Computed values

Q: What does r2SCAN+rVV10 give for Br6Co2Sn (#107)?
A: The formation enthalpy is -0.53 eV atom⁻¹.

Q: What does r2SCAN+rVV10 give for B22Br7F2H2N22Sb5 (#1)?
A: The V/N is 14.4 Å^3/atom.

Task: estimate the r²SCAN result for BHMg2O4 (#4).
Answer: electronic part of the relative permittivity (ε_el) 2.27

Q: What does r²SCAN give for CoTa2Zn (#129) (NM calculation)?
A: The calculated bandgap energy is 0.00 eV.

Task: estimate the r2SCAN+U+rVV10 result for Cl24Ni3Ti5 (#12).
Answer: calculated bandgap energy 0.95 eV

Q: What does r²SCAN give for GaMnPo2 (#11)?
A: The formation enthalpy is -0.27 eV atom⁻¹.

Task: estimate the HSE result for Be3(BO3)(CO3)(OH) (#4).
Answer: calculated bandgap energy 7.08 eV

Q: What does r²SCAN give for HfNbSi2 (#11)?
A: The formation enthalpy is -0.72 eV atom⁻¹.

Task: estimate the r²SCAN result for B46C13 (P1).
Answer: energy relative to competing phases 25 meV/atom and cohesive energy of the solid 6.60 eV atom⁻¹

Q: What does r²SCAN give for CoRu (#51)?
A: The ρ is 10.95 g/cc, the energy relative to competing phases is 183 meV/atom, the cohesive energy of the solid is 5.33 eV atom⁻¹ and the Fermi-level density of states is 0.98 per eV per atom.

Q: What does GGA-PBEsol give for the (112) surface of CoZn2Sn (P42/mnm) (no spin)?
A: The surface energy per unit area is 1.19 J m-2.

Q: What does r2SCAN+rVV10 give for F2Ge2S3 (#20)?
A: The V/N is 19.1 Å^3/atom.

Task: estimate the r2SCAN+U+rVV10 result for F6PtSTi (#5).
Answer: formation enthalpy -2.52 eV atom⁻¹

Q: What does r²SCAN give for CoIrMn4 (#123)?
A: The site magnetic moment (max.) is 3.73 Bohr magnetons, the saturation magnetization is 0.05 T, the magnitude of the spin polarisation of the Fermi-level density of states is 3 % and the energy by which FM order is favored over the best competing order is -229 meV per magnetic atom.

Task: estimate the r2SCAN+DMFT at 600 K with a fixed double counting, paramagnetic result for Al2Cr3Mn (#99) (double counting: fixed, bands: r2scan, kelvin: 600).
Answer: PM-state E_gap (DMFT) 0.0 eV, ratio of the DMFT effective mass to the band mass 1.30, Sommerfeld coefficient γ per formula unit from DMFT 10.0 mJ/(mol K²), DMFT long-time local moment along one axis in the paramagnetic state, maximum over sites 0.20 Bohr magnetons and maximum instantaneous local moment along a single axis (DMFT) 1.94 Bohr magnetons

Task: estimate the r2SCAN+rVV10 result for NiCu2GeP4 (P21).
Answer: formation enthalpy -0.18 eV atom⁻¹

Q: What does r2SCAN+rVV10 give for Bi2PoSeTe (#166)?
A: The bulk modulus B_0 is 32 GPa.

Task: estimate the r²SCAN result for AsCuF7Sr (#11).
Answer: ρ 3.62 g/cc, energy relative to competing phases 38 meV/atom and cohesive energy of the solid 4.17 eV atom⁻¹

Q: What does r2SCAN+DMFT on the frontier bands at 600 K give for MgO4V2 (#88) (bands: r2scan, kelvin: 600)?
A: The single-axis instantaneous local moment (frontier-band DMFT) is 1.99 Bohr magnetons.

Q: What does a test of r2SCAN+U's magnetic order (no splitting calculated) give for OV (#131) (remark: not an altermagnet)?
A: The average altermagnetic splitting ⟨ΔE⟩ from HSE06 is 0.000 eV.

Task: estimate the r²SCAN result for BaCdO2 (102) (#122).
Answer: ionization potential (IP) 3.81 eV

Q: What does r²SCAN give for AlNiPt (#62)?
A: The bulk modulus B_0 is 205 GPa.

Task: estimate the r²SCAN result for GeN4Si2 (#147).
Answer: ρ 3.99 g/cc, energy relative to competing phases 12 meV/atom and cohesive energy of the solid 5.52 eV atom⁻¹

Task: estimate the r²SCAN result for Co6Ir (#164).
Answer: formation enthalpy 0.02 eV atom⁻¹